Calculated properties

When a dilute Mg solute in rhombohedral MoB3 (molybdenum triboride) in R-3m, rhombohedral is calculated with DFT (r2SCAN), the heat of solution of Mg is 0.84 eV, the heat of solution of Mg at saturation is 2.19 eV and the change of volume by one atom of Mg is 3.0 Å³.